* In3GaAl2N6 (space group Cm), +2% biaxial strain in the (100) plane: MACE-MPA-0 (machine-learned potential) energy relative to the unstrained structure 7.711 meV per atom, mean biaxial stress (tension positive) 4.527 GPa
* 4H-carborundum, under biaxial strain of +0.8% in the (11-20) plane: DFT (PBEsol) m_h* (harmonic average over directions) 0.688 m₀, energy relative to the unstrained structure 1.912 meV per atom, mean biaxial stress (tension positive) 4.309 GPa [measured: unstrained SiC (4H, P63mc): hole mass 1 m_e (300 K)]
* ScCo3C (space group Pm-3m): DFT-LDA mean atomic volume 10 A^3/atom
* Cd2GeSiO6 (space group R3): HSE06 hybrid DFT theoretical direct band gap 3.904 eV
* WS3 (space group Pm-3m), -2.4% biaxial strain in the (111) plane: r2SCAN meta-GGA mean atomic volume 25 A^3/atom
* β-MnNi, -1.5% [111] uniaxial strain: revPBE net magnetic moment μ 2.2 μB/atom
* tetragonal titanium(II) hydride: r2SCAN meta-GGA (remark: without LO-TO splitting) maximum zone-center phonon frequency (no LO-TO splitting) 1408 cm⁻¹
* zirconium niobium molybdenum carbide (Zr2Nb2MoC5) (space group R-3m): revPBE mean atomic volume 12 A^3/atom
* ordered Sn0.2Si0.8C (space group P3m1), +2% [1-100] uniaxial strain: GFN1-xTB (tight binding) (remark: doubtful) conduction-band effective mass 0.75 m₀
* copper indium gallium oxide (Cu3In2GaO6) (space group P-3m1): r2SCAN meta-GGA (remark: doubtful: it includes the strain energy of another functional's geometry) ΔE_f -1.3 eV per atom
* zirconium(III) nitride (space group P63/mmc), starting from the P63mc structure: DFT (PBEsol) theoretical E_g 0.0 eV [measured: ZrN (phase not stated): band gap 0 eV (metallic, no gap)]
* zirconium nickel silicide (ZrNiSi4) (space group R-3m): DFT (PBE) ΔE_f -0.4 eV per atom
* In3PAsSb (space group Cm), under biaxial strain of -2.4% in the (001) plane: DFT (PBE) mean atomic volume 30 A^3/atom
* NaTl-type lithium aluminide, at 4 GPa: MS2 near-Fermi-level density of states (DOS, window half-width ≈ 0.2 eV) 0.089 states/eV per atom
* Ga2In2SSe3, nanosheet, both in-plane lattice constants changed by -0.75%: RPBE conduction-band effective mass 0.24 m₀
* lead tin cadmium sulfide (Pb2SnCd2S5) (space group R3m): PET-MAD-S 1.6 (machine-learned potential) Hill-averaged shear modulus G_H 23.75 GPa, E_Hill 63.33 GPa, c11 90.28 GPa, c12 50.43 GPa, c13 48.80 GPa, c33 94.39 GPa
* lithium iron niobium oxide (LiFeNbO4) (space group Imma), +2.4% [100] uniaxial strain: DFT-LDA (remark: doubtful) near-Fermi-level density of states (DOS, window half-width ≈ 0.4 eV) 0.374 states/eV per atom
* AgBiCrMoO8 (space group I-4), -1% biaxial strain in the (110) plane: DFT (PBE) mean atomic volume 13 A^3/atom
* rock-salt CaS (space group Fm-3m), +1.5% biaxial strain in the (001) plane, other dimensions held: DFT (PBE) m_h* (harmonic average over directions) 0.514 m₀, energy relative to the unstrained structure 4.324 meV per atom, mean biaxial stress (tension positive) 2.005 GPa
* BaMnPBi (space group I4/mmm): PET-OMat-S (machine-learned potential) wavenumber of the lowest-lying optical phonon at the Brillouin zone centre (negative if imaginary) 30.99 cm⁻¹
* Ru2AsO (space group Pmm2): DFT (PBEsol) theoretical E_g 0.0 eV
* zirconium tin selenide (Zr2Sn3Se10) (space group C2/m), under biaxial strain of +1% in the (100) plane: PBE+D3(BJ) energy relative to the unstrained structure 1.251 meV per atom, mean biaxial stress (tension positive) 0.828 GPa
* MoTaS2Te2 (space group P-6m2): DFT (PBE) (remark: doubtful: it includes the strain energy of another functional's geometry) ΔE_f -0.6 eV per atom
* MoWS3Te (space group P3m1), under biaxial strain of -1.5% in the (0001) plane: GW (G₀W₀@PBE) theoretical E_g 1.0 eV